polar orthorhombic (Pca21) HfO2 with Ca on 6.25% of the cation sites and compensating vacancies on 3.12% of the O sites, (001) film at -2% biaxial strain, one quasi-random Hf30Ca2O62 cell by DFT-r2SCAN (remark: not checked against measurements) => mean static dielectric constant at fixed strain 19.9, out-of-plane static relative permittivity of the film, strain-clamped 21.8, orientationally averaged ε∞ 4.60, static dielectric tensor component ε11 at fixed strain, with 1 along the long axis a 17.9, εb at fixed strain (static) 20.1, εcc(0) at fixed strain, c being the polar axis 21.8
HfO2 (polar orthorhombic, No. 29) doped with Al and Ta on 6.25% and 6.25% of the cation sites respectively, stress-free, one quasi-random Hf28Al2Ta2O64 cell by DFT-HSE06 => mean static dielectric constant at fixed strain 22.3, static dielectric tensor component ε11 at fixed strain, with 1 along the long axis a 18.6, εb at fixed strain (static) 24.3, εcc(0) at fixed strain, c being the polar axis 24.0
anatase-based superlattice with TiO2 and ZrO2 layers parallel to the (100) plane, 2 and 1 cation planes in turn, stress-free, space group C2/m, the ideal anatase cell's axes, single domain at 0 K and fixed strain by r2SCAN+rVV10 with PBEsol's Born charges and ε∞ (remark: this method missed its lab check) => average total (electronic + ionic) dielectric constant 56.4, cross-plane static dielectric constant κ 55.5, total (electronic + ionic) dielectric constant along a 55.5, εb(0) 88.1, static dielectric constant along c 25.7
perovskite SrTiO3 supercell of 8 formula units with 1 Ti replaced by Mg and 1 O removed, lowest arrangement found, stress-free, space group Pm, pseudocubic axes a ≤ b ≤ c, single domain at 0 K and fixed strain by DFT (LDA) (remark: the same calculation in r2SCAN+rVV10 missed its lab check; functionals disagree over twofold along one direction; the cell is polar, so this may be a frozen ferroelectric's response; omits the quantum motion that keeps real SrTiO3 non-polar) => average total (electronic + ionic) dielectric constant 148, total (electronic + ionic) dielectric constant along a 142, εb(0) 139, static dielectric constant along c 164
polar orthorhombic (Pca21) HfO2 with La on 6.25% of the cation sites and compensating vacancies on 1.56% of the O sites, (111) film at -2% biaxial strain, one quasi-random Hf30La2O63 cell by DFT (LDA) (remark: not checked against measurements) => mean static dielectric constant at fixed strain 21.4, out-of-plane static relative permittivity of the film, strain-clamped 22.8, orientationally averaged ε∞ 5.15, static dielectric tensor component ε11 at fixed strain, with 1 along the long axis a 19.3, εb at fixed strain (static) 22.6, εcc(0) at fixed strain, c being the polar axis 22.3
P42/nmc-phase ZrO2 whose cation sites are 3.12% Ba and whose O sites are 1.56% vacant, the vacancies compensating the dopant, clamped to the polar phase's (111) plane at 0% biaxial strain, in its own lowest orientation, one quasi-random Zr31BaO63 cell by DFT-r2SCAN (remark: the same calculation in r2SCAN+rVV10 missed its lab check; linear only in small fields) => mean static dielectric constant at fixed strain 61.6, static relative permittivity perpendicular to the film plane, strain held fixed, 4-fold axis inclined about 55° to the normal 55.8, minimum principal value of the static relative permittivity tensor at fixed strain 21.4, intermediate principal component of the static permittivity tensor (clamped) 67.7, largest principal static dielectric constant at fixed strain 95.6
(Sc, Sb) co-doped rutile TiO2 with 2 Sc and 2 Sb on Ti sites in 8 formula units, lowest arrangement found, stress-free, space group C2/m, the ideal rutile cell's axes a ≤ b, single domain at 0 K and fixed strain by DFT-PBEsol (remark: the same calculation in r2SCAN+rVV10 missed its lab check; undoped rutile TiO2 comes out much too soft) => average total (electronic + ionic) dielectric constant 42.8, total (electronic + ionic) dielectric constant along a 47.5, εb(0) 47.5, static dielectric constant along c 33.5
P21/c HfO2 with 6.25% of the cations replaced by Lu, charge-balanced by O vacancies at 1.56% site concentration, clamped to the polar phase's (001) plane at 0% biaxial strain, in its own lowest orientation, one quasi-random Hf30Lu2O63 cell by DFT-PBEsol (remark: not checked against measurements) => mean static dielectric constant at fixed strain 17.9, clamped out-of-plane static dielectric constant with the long axis normal to the film and the 2-fold axis in-plane 15.2, orientationally averaged ε∞ 4.91, minimum principal value of the static relative permittivity tensor at fixed strain 14.9, intermediate principal component of the static permittivity tensor (clamped) 19.1, largest principal static dielectric constant at fixed strain 19.7
tetragonal polymorph of ZrO2 (P42/nmc) with tellurium replacing 6.25% of the host cations, stress-free, one quasi-random Zr30Te2O64 cell by DFT (LDA) (remark: the same calculation in r2SCAN+rVV10 missed its lab check) => mean static dielectric constant at fixed strain 46.0, minimum principal value of the static relative permittivity tensor at fixed strain 25.6, intermediate principal component of the static permittivity tensor (clamped) 54.4, largest principal static dielectric constant at fixed strain 57.9
lutetium and niobium co-doped tetragonal-phase HfO2 (P42/nmc), at 3.12% and 3.12% of cation sites, respectively, stress-free, one quasi-random Hf30LuNbO64 cell by DFT-r2SCAN (remark: the same calculation in r2SCAN+rVV10 missed its lab check; the atoms moved further after the cell was relaxed, which leaves some stress) => mean static dielectric constant at fixed strain 68.6, minimum principal value of the static relative permittivity tensor at fixed strain 17.7, intermediate principal component of the static permittivity tensor (clamped) 82.4, largest principal static dielectric constant at fixed strain 105.6
monoclinic (P21/c) ZrO2 with Be on 3.12% of the cation sites and compensating vacancies on 1.56% of the O sites, clamped to the polar phase's (001) plane at +2% biaxial strain, in its own lowest orientation, one quasi-random Zr31BeO63 cell by DFT-r2SCAN (remark: not checked against measurements) => mean static dielectric constant at fixed strain 19.8, static permittivity normal to the film at fixed strain, with its long axis in the film's plane and its twofold axis in the film's plane 21.9, orientationally averaged ε∞ 4.76, minimum principal value of the static relative permittivity tensor at fixed strain 16.7, intermediate principal component of the static permittivity tensor (clamped) 20.8, largest principal static dielectric constant at fixed strain 21.9
P21/c monoclinic phase of ZrO2 with N dopants at 6.25% of anion sites and charge-neutralizing O vacancies at 3.12% of sites, stress-free, Zr32O58N4 cell by r2SCAN+rVV10 => mean static dielectric constant at fixed strain 19.6, minimum principal value of the static relative permittivity tensor at fixed strain 17.2, intermediate principal component of the static permittivity tensor (clamped) 20.4, largest principal static dielectric constant at fixed strain 21.3
rutile TiO2/SiO2 (100) superlattice, 1 and 1 cation planes in turn, stress-free, space group Cmmm, the ideal rutile cell's axes, single domain at 0 K and fixed strain by r2SCAN+rVV10 with PBEsol's Born charges and ε∞ (remark: this method missed its lab check; undoped rutile TiO2 comes out much too soft) => average total (electronic + ionic) dielectric constant 59.6, cross-plane static dielectric constant κ 26.2, total (electronic + ionic) dielectric constant along a 26.3, εb(0) 26.3, static dielectric constant along c 126
rutile modification of TiO2, (001) film strained 50% of the way to the lattice of IrO2, space group P42/mnm, the ideal rutile cell's axes a ≤ b, single domain at 0 K and fixed strain by DFT (LDA) (remark: the same calculation in r2SCAN+rVV10 missed its lab check; functionals disagree over twofold along one direction; undoped rutile TiO2 comes out much too soft) => average total (electronic + ionic) dielectric constant 187, static k value in the film thickness direction 247, total (electronic + ionic) dielectric constant along a 157, εb(0) 157, static dielectric constant along c 247
polar orthorhombic (Pca21) HfO2 with Mg on 6.25% of the cation sites and Ta on 12.5% of the cation sites, stress-free, one quasi-random Hf26Ta4Mg2O64 cell by r2SCAN+rVV10 => mean static dielectric constant at fixed strain 22.1, static dielectric tensor component ε11 at fixed strain, with 1 along the long axis a 19.6, εb at fixed strain (static) 24.0, εcc(0) at fixed strain, c being the polar axis 22.7
polar orthorhombic (Pca21) HfO2 with Cd on 9.38% of the cation sites and compensating vacancies on 4.69% of the O sites, stress-free, one quasi-random Hf29Cd3O61 cell by r2SCAN+rVV10 => mean static dielectric constant at fixed strain 23.6, static dielectric tensor component ε11 at fixed strain, with 1 along the long axis a 20.5, εb at fixed strain (static) 22.7, εcc(0) at fixed strain, c being the polar axis 27.5
P42/nmc-phase HfO2 whose cation sites are 6.25% Lu and whose O sites are 1.56% vacant, the vacancies compensating the dopant, stress-free, one quasi-random Hf30Lu2O63 cell by r2SCAN+rVV10 (remark: this method missed its lab check; functionals disagree widely) => mean static dielectric constant at fixed strain 56.5, minimum principal value of the static relative permittivity tensor at fixed strain 19.4, intermediate principal component of the static permittivity tensor (clamped) 71.3, largest principal static dielectric constant at fixed strain 78.9
rutile modification of TiO2, (100) film at -2% biaxial strain, space group Pnnm, the ideal rutile cell's axes, single domain at 0 K and fixed strain by r2SCAN+rVV10 with PBEsol's Born charges and ε∞ (remark: this method missed its lab check; undoped rutile TiO2 comes out much too soft) => average total (electronic + ionic) dielectric constant 181, static k value in the film thickness direction 213, total (electronic + ionic) dielectric constant along a 213, εb(0) 130, static dielectric constant along c 200
rutile TiO2 with 2 Ti replaced by Y and 1 oxygen vacancy in a supercell of 8 formula units, lowest arrangement found, (110) film at 0% biaxial strain, space group Imm2, the ideal rutile cell's axes a ≤ b, single domain at 0 K and fixed strain by DFT-PBEsol (remark: the same calculation in r2SCAN+rVV10 missed its lab check; for one orientation of the dopants; undoped rutile TiO2 comes out much too soft) => average total (electronic + ionic) dielectric constant 35.3, static k value in the film thickness direction 14.1, total (electronic + ionic) dielectric constant along a 30.3, εb(0) 30.3, static dielectric constant along c 45.4
rutile TiO2 with 2 La for Ti and 2 interstitial Li in 8 formula units, lowest arrangement found, stress-free, space group Ima2, the ideal rutile cell's axes a ≤ b, single domain at 0 K and fixed strain by DFT (LDA) (remark: the same calculation in r2SCAN+rVV10 missed its lab check; the cell is polar, so this may be a frozen ferroelectric's response; undoped rutile TiO2 comes out much too soft) => average total (electronic + ionic) dielectric constant 32.1, total (electronic + ionic) dielectric constant along a 37.7, εb(0) 37.7, static dielectric constant along c 20.8
P21/c ZrO2 with 18.8% of the cations replaced by Gd, charge-balanced by O vacancies at 4.69% site concentration, stress-free, one quasi-random Zr26Gd6O61 cell by DFT-r2SCAN => mean static dielectric constant at fixed strain 19.6, minimum principal value of the static relative permittivity tensor at fixed strain 17.2, intermediate principal component of the static permittivity tensor (clamped) 20.2, largest principal static dielectric constant at fixed strain 21.3
monoclinic (P21/c) Hf0.5Zr0.5O2 with Al on 3.12% and Ga on 3.12% of cation sites and compensating vacancies on 1.56% of O sites, stress-free, one quasi-random Hf15Zr15AlGaO63 cell by DFT-HSE06 => mean static dielectric constant at fixed strain 17.9, minimum principal value of the static relative permittivity tensor at fixed strain 15.3, intermediate principal component of the static permittivity tensor (clamped) 18.3, largest principal static dielectric constant at fixed strain 19.9
rutile TiO2 supercell (8 formula units) with 3 Te substituting for Ti, one quasi-random cell, stress-free, space group C2, the ideal rutile cell's axes a ≤ b, single domain at 0 K and fixed strain by DFT (LDA) (remark: the same calculation in r2SCAN+rVV10 missed its lab check; the cell is polar, so this may be a frozen ferroelectric's response; undoped rutile TiO2 comes out much too soft) => average total (electronic + ionic) dielectric constant 63.8, total (electronic + ionic) dielectric constant along a 42.1, εb(0) 42.1, static dielectric constant along c 107
rutile TiO2/SnO2 (100) superlattice, 3 and 3 cation planes in turn, stress-free, space group P2, the ideal rutile cell's axes, single domain at 0 K and fixed strain by DFT (LDA) (remark: the same calculation in r2SCAN+rVV10 missed its lab check; the cell is polar, so this may be a frozen ferroelectric's response; undoped rutile TiO2 comes out much too soft) => average total (electronic + ionic) dielectric constant 36.2, cross-plane static dielectric constant κ 21.3, total (electronic + ionic) dielectric constant along a 21.3, εb(0) 38.1, static dielectric constant along c 49.2
P42/nmc-phase HfO2 whose cation sites are 12.5% Lu and whose O sites are 3.12% vacant, the vacancies compensating the dopant, stress-free, one quasi-random Hf28Lu4O62 cell by DFT-r2SCAN (remark: the same calculation in r2SCAN+rVV10 missed its lab check; the tetragonal cell is distorted, and is tetragonal only on average) => mean static dielectric constant at fixed strain 24.7, minimum principal value of the static relative permittivity tensor at fixed strain 23.0, intermediate principal component of the static permittivity tensor (clamped) 24.8, largest principal static dielectric constant at fixed strain 26.2
polar orthorhombic (Pca21) Hf0.5Zr0.5O2 with Gd on 12.5% of the cation sites and compensating vacancies on 3.12% of the O sites, stress-free, one quasi-random Hf14Zr14Gd4O62 cell by DFT (LDA) => mean static dielectric constant at fixed strain 24.7, static dielectric tensor component ε11 at fixed strain, with 1 along the long axis a 21.1, εb at fixed strain (static) 25.0, εcc(0) at fixed strain, c being the polar axis 28.1
polar orthorhombic (Pca21) ZrO2 with Sr on 3.12% of the cation sites and compensating vacancies on 1.56% of the O sites, stress-free, one quasi-random Zr31SrO63 cell by DFT-PBEsol => mean static dielectric constant at fixed strain 26.5, static dielectric tensor component ε11 at fixed strain, with 1 along the long axis a 22.8, εb at fixed strain (static) 28.2, εcc(0) at fixed strain, c being the polar axis 28.5
polar orthorhombic (Pca21) ZrO2 with Sc on 6.25% of the cation sites and compensating vacancies on 1.56% of the O sites, (111) film at 0% biaxial strain, one quasi-random Zr30Sc2O63 cell by r2SCAN+rVV10 (remark: not checked against measurements) => mean static dielectric constant at fixed strain 24.9, out-of-plane static relative permittivity of the film, strain-clamped 24.5, orientationally averaged ε∞ 5.00, static dielectric tensor component ε11 at fixed strain, with 1 along the long axis a 21.1, εb at fixed strain (static) 26.0, εcc(0) at fixed strain, c being the polar axis 27.5
Hf-substituted perovskite CaTiO3 (7 Hf on Ti sites per 8 formula units), one quasi-random cell, stress-free, space group P-1, pseudocubic axes a ≤ b ≤ c, single domain at 0 K and fixed strain by DFT (LDA) (remark: the same calculation in r2SCAN+rVV10 missed its lab check; r2SCAN+rVV10 overestimates undoped CaTiO3's permittivity) => average total (electronic + ionic) dielectric constant 38.8, total (electronic + ionic) dielectric constant along a 50.7, εb(0) 33.2, static dielectric constant along c 32.7
silicon-doped ZrO2, monoclinic P21/c polymorph, 6.25% cation-site doping, clamped to the polar phase's (001) plane at -1% biaxial strain, in its own lowest orientation, one quasi-random Zr30Si2O64 cell by DFT (LDA) (remark: not checked against measurements; the monoclinic phase is strongly distorted) => mean static dielectric constant at fixed strain 18.6, clamped out-of-plane static dielectric constant with the long axis normal to the film and the 2-fold axis in-plane 17.0, orientationally averaged ε∞ 5.16, minimum principal value of the static relative permittivity tensor at fixed strain 16.7, intermediate principal component of the static permittivity tensor (clamped) 17.9, largest principal static dielectric constant at fixed strain 21.2
tetragonal (P42/nmc) Hf0.5Zr0.5O2 with Sb on 12.5% of the cation sites and compensating vacancies on 3.12% of the O sites, stress-free, one quasi-random Hf14Zr14Sb4O62 cell by r2SCAN+rVV10 (remark: this method missed its lab check; the tetragonal cell is distorted, and is tetragonal only on average) => mean static dielectric constant at fixed strain 32.2, minimum principal value of the static relative permittivity tensor at fixed strain 23.4, intermediate principal component of the static permittivity tensor (clamped) 34.0, largest principal static dielectric constant at fixed strain 39.1
polar orthorhombic (Pca21) Hf0.5Zr0.5O2 with uncompensated vacancies on 3.12% of the O sites, (001) film at +2% biaxial strain, one quasi-random Hf16Zr16O62 cell by DFT (LDA) (remark: not checked against measurements) => mean static dielectric constant at fixed strain 24.7, out-of-plane static relative permittivity of the film, strain-clamped 24.2, orientationally averaged ε∞ 5.86, static dielectric tensor component ε11 at fixed strain, with 1 along the long axis a 22.2, εb at fixed strain (static) 27.6, εcc(0) at fixed strain, c being the polar axis 24.2